compound	space group	functional	Ge 4s orbital occupancy per atom	centre of gravity of the occupied Ge 4s states with respect to the Fermi energy [eV]	Ge 4p orbital occupancy per atom	centre of gravity of the occupied Ge 4p states with respect to the Fermi energy [eV]
BaIn$_6$Ge$_2$	P4/mmm	r2SCAN meta-GGA	1.5	-8.15	3.0	-2.76